First-principles data

With HSE06-D3(BJ)//r2SCAN+rVV10 with a ωB97M-V cluster correction, we obtain for the etch step (*O)(*Si)(*SiF)SiF + HF(g) → (*O)(*Si)SiF2 + *SiHF (HF breaking the Si-Si dimer bond; O inserted in one of its back bonds) on Si(100)-(2×1):F with one F per dimer atom (periodic slab with a lateral area of 1.18 nm²) (remark: not checked against measurements) an E_ads of the reactant (negative if bound) of -0.32 eV and a reaction energy ΔEr (product relative to isolated reactants) of -2.02 eV.
With HSE06-D3(BJ)//r2SCAN+rVV10 with a ωB97M-V cluster correction, we obtain for the reaction O-MoCl4* + Si2H6 → O-MoHCl3* + SiH2(SiH3)Cl (ligand swap with a co-reactant; following O-H* + MoCl5 → O-MoCl4* + HCl; the grafted Mo is bonded to one O of the surface) on α-cristobalite SiO₂(101) with single silanols (one OH per surface Si) at 4.9 per nm² (1.63 nm² slab cell) (remark: not checked against measurements) a reactant adsorption energy (negative if bound) of -0.39 eV, an E(separated products) − E(separated reactants) of -0.12 eV, a ΔE_rxn from the separated reactants to the adsorbed products, prior to desorption of -0.79 eV and an energy of desorption of the gaseous product of 0.67 eV.